DFT results

Experiment gives MoS2 (molybdenite, C7, P63/mmc) a formation enthalpy of -276.1 kJ/mol (298.15 K). According to optB86b-vdW, 1T-MoS2 has an energy of formation of -0.69 eV/atom. At the DFT-r2SCAN level, trigonal Cs2PtC2 (P-3m1, #164) shows an energy of formation of -0.18 eV/atom. At the r2SCANh level, monoclinic Ba4CdSn11O16 (Pm, #6) shows an energy of formation of -1.79 eV/atom. According to DFT-r2SCAN, orthorhombic PdCrW2O8 (Cmmm, #65) has an energy of formation of -1.93 eV/atom. According to DFT-r2SCAN, tetragonal Ba5Bi3O (I4/mcm, #140) has an energy of formation of -1.57 eV/atom. According to r2SCAN+rVV10, hexagonal DyHI2 (P63/mmc, #194) has an energy of formation of -1.39 eV/atom. At the DFT-r2SCAN level, tetragonal MgRu2O6 (P42/mnm, #136) shows an energy of formation of -1.53 eV/atom. At the DFT-r2SCAN level, hexagonal BaPd3Ga2 (P6/mmm, #191) shows an energy of formation of -0.77 eV/atom. At the DFT-HSE06 level, orthorhombic PbGa2O5 (Cmcm, #63) shows an energy of formation of -1.42 eV/atom. At the r2SCAN+rVV10 level, orthorhombic Li2Mg7 (Immm, #71) (non-spin-polarized) shows an energy of formation of -0.01 eV/atom. According to DFT-r2SCAN, KLaTiO4 (P4/nmm) has an energy of formation of -3.28 eV/atom. At the r2SCAN+rVV10 level, monoclinic Bi3Te2S2 (C2/m, #12) shows an energy of formation of -0.20 eV/atom.